Computed values

1. Mo$_{3}$BaTe$_{3}$ in P6$_{3}$/m: r²SCAN+rVV10 current spin polarisation (positive for majority spin) 0.00 %, v$_{F}$ (rms) 3.40 10⁵ m/s, min. plasma freq. over all directions 0.79 eV, ρ$_{0λ}$ 37.5 10⁻¹⁶ Ω m², best-axis ρλ product 15.9 10⁻¹⁶ Ω m², (ρλ)_max (worst axis) 116.8 10⁻¹⁶ Ω m²
2. SnAg$_{3}$ in Pm-3m: r²SCAN+rVV10 current spin polarisation (positive for majority spin) 0.00 %, v$_{F}$ (rms) 12.76 10⁵ m/s, min. plasma freq. over all directions 8.22 eV, ρ$_{0λ}$ 9.4 10⁻¹⁶ Ω m², best-axis ρλ product 9.4 10⁻¹⁶ Ω m², (ρλ)_max (worst axis) 9.4 10⁻¹⁶ Ω m²
3. TaMgBa$_{2}$O$_{6}$ in Fm-3m: r2SCAN current spin polarisation (positive for majority spin) -100 %, min. plasma freq. over all directions 1.82 eV, ħω_p (largest principal component) 1.82 eV, ρ$_{0λ}$ 29.5 10⁻¹⁶ Ω m², best-axis ρλ product 29.5 10⁻¹⁶ Ω m², (ρλ)_max (worst axis) 29.5 10⁻¹⁶ Ω m²
4. Lu$_{3}$As$_{2}$Se in Immm: r2SCAN current spin polarisation (positive for majority spin) 0.00 %, min. plasma freq. over all directions 4.21 eV, ħω_p (largest principal component) 4.67 eV, ρ$_{0λ}$ 21.6 10⁻¹⁶ Ω m², best-axis ρλ product 20.2 10⁻¹⁶ Ω m², (ρλ)_max (worst axis) 24.1 10⁻¹⁶ Ω m²
5. ordered Sc$_{1.5}$In$_{0.5}$N in P6$_{3}$/mmc: r2SCAN current spin polarisation (positive for majority spin) 0.00 %, min. plasma freq. over all directions 1.09 eV, ħω_p (largest principal component) 4.98 eV, ρ$_{0λ}$ 16.6 10⁻¹⁶ Ω m², best-axis ρλ product 11.4 10⁻¹⁶ Ω m², (ρλ)_max (worst axis) 167.8 10⁻¹⁶ Ω m²
6. ZrCu6Ga6 in Immm: r2SCAN current spin polarisation (positive for majority spin) 0.00 %, min. plasma freq. over all directions 4.85 eV, ħω_p (largest principal component) 5.23 eV, ρ$_{0λ}$ 16.3 10⁻¹⁶ Ω m², best-axis ρλ product 15.1 10⁻¹⁶ Ω m², (ρλ)_max (worst axis) 17.6 10⁻¹⁶ Ω m²
7. rock-salt TaC in Fm-3m: r2SCAN current spin polarisation (positive for majority spin) 0.00 %, min. plasma freq. over all directions 8.48 eV, ħω_p (largest principal component) 8.48 eV, ρ$_{0λ}$ 7.0 10⁻¹⁶ Ω m², best-axis ρλ product 7.0 10⁻¹⁶ Ω m², (ρλ)_max (worst axis) 7.0 10⁻¹⁶ Ω m²
8. GaNi$_{2}$Sc$_{7}$ in P4$_{2}$/nmc: r2SCAN current spin polarisation (positive for majority spin) 0.00 %
9. CdNi$_{2}$Ti$_{2}$ in P4/mbm: r2SCAN current spin polarisation (positive for majority spin) 0.00 %, min. plasma freq. over all directions 2.91 eV, ħω_p (largest principal component) 5.16 eV, ρ$_{0λ}$ 13.1 10⁻¹⁶ Ω m², best-axis ρλ product 7.6 10⁻¹⁶ Ω m², (ρλ)_max (worst axis) 20.4 10⁻¹⁶ Ω m²
10. Ni$_{5}$Te$_{4}$ in Pmm2: r2SCAN current spin polarisation (positive for majority spin) 0.00 %, min. plasma freq. over all directions 2.23 eV, ħω_p (largest principal component) 3.69 eV, ρ$_{0λ}$ 20.7 10⁻¹⁶ Ω m², best-axis ρλ product 13.5 10⁻¹⁶ Ω m², (ρλ)_max (worst axis) 39.6 10⁻¹⁶ Ω m²
11. HfGeSi in Cmcm: r²SCAN+rVV10 current spin polarisation (positive for majority spin) 0.00 %, v$_{F}$ (rms) 6.05 10⁵ m/s, min. plasma freq. over all directions 2.17 eV, ρ$_{0λ}$ 26.8 10⁻¹⁶ Ω m², best-axis ρλ product 21.1 10⁻¹⁶ Ω m², (ρλ)_max (worst axis) 56.3 10⁻¹⁶ Ω m²
12. WRuB4 in P-6m2: r2SCAN current spin polarisation (positive for majority spin) 0.00 %, min. plasma freq. over all directions 3.68 eV, ħω_p (largest principal component) 7.14 eV, ρ$_{0λ}$ 10.7 10⁻¹⁶ Ω m², best-axis ρλ product 6.0 10⁻¹⁶ Ω m², (ρλ)_max (worst axis) 17.4 10⁻¹⁶ Ω m²
13. CsSbCl$_{3}$ in Pm-3m: r²SCAN+rVV10 current spin polarisation (positive for majority spin) 0.00 %, v$_{F}$ (rms) 8.16 10⁵ m/s, min. plasma freq. over all directions 4.41 eV, ρ$_{0λ}$ 22.1 10⁻¹⁶ Ω m², best-axis ρλ product 22.1 10⁻¹⁶ Ω m², (ρλ)_max (worst axis) 22.1 10⁻¹⁶ Ω m²
14. ZnBiBa$_{2}$O$_{6}$ in Fm-3m: r2SCAN current spin polarisation (positive for majority spin) -94 %, min. plasma freq. over all directions 2.33 eV, ħω_p (largest principal component) 2.33 eV, ρ$_{0λ}$ 23.4 10⁻¹⁶ Ω m², best-axis ρλ product 23.4 10⁻¹⁶ Ω m², (ρλ)_max (worst axis) 23.4 10⁻¹⁶ Ω m²